Simulation summary

r2SCAN meta-GGA gives Sc6SnAs2Se3 [C2/m] an occupation n_4s per As atom of 1.6, a centroid of the occupied As 4s PDOS (EF = 0) of -11.58 eV, an occupation n_4p per As atom of 4.1, a centroid of the occupied As 4p PDOS (EF = 0) of -3.43 eV, an occupation n_4p per Se atom of 4.8 and a centroid of the occupied Se 4p PDOS (EF = 0) of -4.82 eV.

r2SCAN shifted to the HSE06 gap gives BaTaAsO6 [P312] an index of refraction at 589 nm for light polarized perpendicular to the c-axis of 1.94 and a c-axis refractive index at 589 nm of 1.85.